First-principles data

Formula	Symmetry	Case	Method	E_f [eV atom⁻¹]
WTiTe4	-	sheet	PBE	-0.22
Fe8CN	Fm-3m	-	PBE	0.04